Computed values

Formula, Symmetry, System, Theory, Result
Ta3AlB8, P6/mmm, "neutral Al vacancy, 48-atom cell", SG4, density of states within about 0.4 eV of the Fermi level 0.232 states/eV per atom
Pd2AgCu3, -, "(101) film, about 8 Å thick ({310} on the underlying cubic axes), with Au for the outermost Cu", HISS, calculated band gap 0.00 eV
MgZr4InC2, P-6m2, "neutral Mg-on-Zr antisite defect (Mg_Zr) (site 2 of 2), supercell of 32 atoms", HSE06, density of states within about 0.4 eV of the Fermi level 0.401 states/eV per atom
SrRh2Sn2, Cmme, "In-on-Sn substitution (In_Sn) (5-fold site), 1/12 substitution", HSEsol, density of states within about 0.4 eV of the Fermi level 0.390 states/eV per atom
CsCaBr3 (100), Cmcm, 8.6 Å thick layer, HSE12s, electron affinity 2.14 eV
MgCd2ZnO4, P2/m, "neutral Zn vacancy, 32-atom cell", LAK, calculated widest gap near the Fermi level 1.633 eV; calculated gap between filled and empty levels 0.000 eV
CsLiCdTe2 (100), I-4m2, 11.5 Å thick layer, r²SCAN, electron affinity 2.78 eV
NbW2Se6, Cm, -, HSE06+D3(BJ), calculated band gap 0.00 eV